DFT results

Formula  Symmetry  Case  Method  Result
trigonal TaPtS₂Se₂  P3̄m1  -  PBE+D3(BJ)  electronic DOS in a window of about ±0.2 eV centered on the Fermi energy 0.343 states/eV per atom
trigonal Sn₂Pt₂S₇Se  P3m1  -  PBE+D3(BJ)  a 3.634 Å; lattice parameter c 21.37 Å; D_calc 6.326 g/cc; average nearest-neighbor distance ⟨dNN⟩ 2.498 Å
orthorhombic ordered ZnSe₀.₇₅Te₀.₂₅  Pmm2  -  PET-MAD-S 1.6 (machine-learned potential)  volume per atom 24.1 Å^3/atom
AlBN2  Pmm2  -  DFT-LDA  calculated band gap 2.66 eV
monoclinic Sc₂GeSiO₇  Cm  -  GGA-PBE  electron effective mass m* 2.39 mₑ
orthorhombic TaTiGe₂  Immm  -  rev-vdW-DF2  electronic DOS in a window of about ±0.4 eV centered on the Fermi energy 0.486 states/eV per atom
wurtzite HgS  -  -3.6% uniaxial strain along [11-20]  PET-MAD-S 1.6 (machine-learned potential)  lowest optical-branch frequency at the BZ center (negative for an imaginary mode) 23.15 1/cm
hexagonal WMoP₂I₂  P6̄m2  -  PBE+D3(BJ)  E_f 0.06 eV/atom